Computed values

Crystal, Case, Functional, Result
isolated Ne⁰–Te⁰ atom pair, "different orbitals for different spins, lowest state found", scalar-relativistic r2SCAN, mean-square total spin ⟨S²⟩ at a distance of 0.5 Å 0.00; mean-square total spin ⟨S²⟩ at a distance of 0.6 Å 0.00; mean-square total spin ⟨S²⟩ at a distance of 0.7 Å 0.00; mean-square total spin ⟨S²⟩ at a distance of 0.8 Å 0.00; mean-square total spin ⟨S²⟩ at a distance of 0.9 Å 0.00; mean-square total spin ⟨S²⟩ at a distance of 1 Å 0.00
an isolated pair of neutral K and Zn atoms, "lowest electronic state found, spin-unrestricted", scalar-relativistic r2SCAN, mean-square total spin ⟨S²⟩ at a distance of 0.2 Å 8.76; mean-square total spin ⟨S²⟩ at a distance of 0.25 Å 0.75; mean-square total spin ⟨S²⟩ at a distance of 0.3 Å 0.75; mean-square total spin ⟨S²⟩ at a distance of 0.35 Å 0.75; mean-square total spin ⟨S²⟩ at a distance of 0.4 Å 0.77; mean-square total spin ⟨S²⟩ at a distance of 0.45 Å 0.76
isolated C⁰–Bi⁰ atom pair, "different orbitals for different spins, lowest state found", scalar-relativistic r2SCAN, mean-square total spin ⟨S²⟩ at a distance of 1.8 Å 0.87; mean-square total spin ⟨S²⟩ at a distance of 2 Å 1.28
an isolated pair of neutral I and Xe atoms, "lowest electronic state found, spin-unrestricted", scalar-relativistic r2SCAN, mean-square total spin ⟨S²⟩ at a distance of 2.4 Å 0.75; mean-square total spin ⟨S²⟩ at a distance of 2.6 Å 0.75; mean-square total spin ⟨S²⟩ at a distance of 2.8 Å 0.75; mean-square total spin ⟨S²⟩ at a distance of 3 Å 0.75; mean-square total spin ⟨S²⟩ at a distance of 3.25 Å 0.75; mean-square total spin ⟨S²⟩ at a distance of 3.5 Å 0.75